Simulation summary

When hcp Al [P6_3/mmc, #194] (+4.5% shear strain between [1-100] and [11-20]) is calculated with PBEsol (remark: doubtful), the E(ε) − E(0) is 3.461 meV/atom.